compound; system; theory; remark; oxygen-17 quadrupolar coupling C_Q [MHz]
low-density amorphous InGaZnO₄ (5.53 g/cm³); O atom (bonded to 1 In, 1 Ga and 1 Zn at 1.82 to 2.18 Å), quenched sample no. 8, free of defects; r2SCAN with semicore states; "such values missed their lab check; a learned potential made the glass"; 4.43